Calculated properties

When Cr in an interstitial position in alpha-quartz O2Si is calculated with r²SCAN (remark: the guest may have taken a host atom's site), the QTAIM charge of the Cr atom with the defect in the -2 charge state is 0.83 e.
We ran r²SCAN+rVV10 on Cr in an interstitial position in monoclinic As2Se3 (remark: this charge state isn't settled) and found that its QTAIM charge of the Cr atom with the defect in the +1 charge state is 1.00 e.